DFT results

DFT (r2SCAN) predicts that Ca2Rh3As4 in Fmmm has a Ca 3d projected DOS at the Fermi level (states/eV per Ca atom) of 0.17, a Rh 4d projected DOS at the Fermi level (states/eV per Rh atom) of 0.76, an As 4s projected DOS at the Fermi level (states/eV per As atom) of 0.020 and an As 4p projected DOS at the Fermi level (states/eV per As atom) of 0.40.
r2SCAN+rVV10 gives K₃SnTe₃ in P2₁/c an elastic tensor component C11 of 26.1 GPa, an elastic tensor component C12 of 10.3 GPa, an elastic tensor component C13 of 10.1 GPa, an elastic tensor component C22 of 26.6 GPa, an elastic tensor component C23 of 8.5 GPa and an elastic tensor component C33 of 32.5 GPa.
DFT (r2SCAN) predicts that Na2CuF5 in Imm2 has a formation energy from the elements of -2.3 eV per atom.
hybrid DFT (HSE06) predicts that LaYPdSe₃ in P2₁/m has a calculated minimum direct energy gap of 0.53 eV, a calculated E_g (with SOC) of 0.47 eV and a calculated smallest direct gap including spin–orbit coupling (SOC) of 0.53 eV.
DFT (r2SCAN) gives Rh3Zn2Sn in P-3m1 a number of electrons in occupied 5p states per Sn atom of 2.8 and a Sn 5p-band center vs. E_F (occupied states) of -4.41 eV.
DFT (r2SCAN) gives BaSr₃Au₃ in Cmcm a calculated bandgap of 0.0 eV.
r2SCAN+U+rVV10 predicts that Cu₃NiCl₈ in C2/m has an effective hole mass parallel to b of 0.66 mₑ and an a-axis hole mass m_h,a of 43 mₑ.
DFT (r2SCAN) predicts that the 189Os Mössbauer spectrum of GdOs₂B₂ in Fddd has an isomer shift δ at the Os site referred to the iridium-189 source of -0.87 mm/s.